Simulation summary

Crystal, Symmetry, System, Theory, Remark, Result
[La(H2O)9]³⁺ + C2H3O2⁻ ⇌ [La(C2H3O2)(H2O)8]²⁺ + H2O in water, -, "ligand, in any protonation state: acetate", PBE0-D3(BJ)/SMD//B3LYP-D4 with no outer waters, the same calculation in ωB97M-V/SMD missed its lab check; the method's mean absolute error on like measurements is 8.8 log units, log10 of the binding constant at 25 °C 5.9
wurtzite AlN with Be on 25% of the cation sites and Sn on 25% of the cation sites, -, "stress-free, one quasi-random Al24Be12Sn12N48 cell, single domain", HSE06 hybrid DFT, not checked against measurements, "piezoelectric constant e33 1.60 C/m²; piezoelectric constant e31 -0.52 C/m²; piezoelectric constant e15 -0.21 C/m²; piezoelectric constant e31,f of a clamped film -1.04 C/m²"
"the aqueous cleavage of the Zn-O bond of Zn(OH)(H2O)2-OGa(OH)2(H2O) (a cluster model of an oxide of In, Ga, Zn or Sn, such as IGZO or ITO) by H2O2 (keeping its O-O bond)", -, "3 further explicit waters, etchant at 1 mol/L, a path on which the metal first binds the new group", LC-ωPBE-D3(BJ)/SMD//B3LYP-D4, "this method missed its lab check; the metal has fewer neighbors than in many solids, so may react far more easily than its film; the metal may hold too few waters; ωB97M-V's barriers on metals are below measured ones; forms with a further bridge, which can be much lower, were left out", "Gibbs energy barrier at 25 °C (largest rise from the reactants or any minimum reached first) 17.4 kJ/mol; log10 of the Eyring rate per bond in s⁻¹ (25 °C, 1 mol/L of etchant) 9.8"
polar orthorhombic hafnium oxide, "Pca2_1, no. 29", Li(i) defect, HSE06 hybrid DFT, this charge state isn't settled, "distance from the Li atom to its nearest neighbour, O (charge -1) 1.80 Å"